We ran PBEsol on PbCdSnTe$_{3}$ (#156) and found that its elastic stiffness c33 is 65.85 GPa, its elastic stiffness c44 is 24.39 GPa, its Poisson's ratio (Voigt–Reuss–Hill average) is 0.322, its speed of sound (longitudinal, polycrystalline) is 3.180 km/s, its shear sound speed (polycrystalline) is 1.629 km/s and its Debye temperature (elastic) is 174.4 K. We ran PBE+D3(BJ) on ordered InSe$_{0.25}$S$_{0.75}$ (#160) and found that its elastic stiffness c33 is 35.01 GPa, its elastic stiffness c44 is 10.87 GPa, its ω$_{max}$(Γ) of the simulation cell is 279.1 cm⁻¹ and its Poisson's ratio (Voigt–Reuss–Hill average) is 0.269.